First-principles data

Hf at the Σ13 (320) symmetric tilt grain boundary about [001] in fcc Cu, solute concentration at the boundary of 1 atom/0.69 nm² by RPBE (remark: only its sign in r2SCAN was checked against measurements) -> Rice-Wang change in the work of separation per solute atom (negative if embrittling) (solute at its most stable site on either fracture surface) 0.67 eV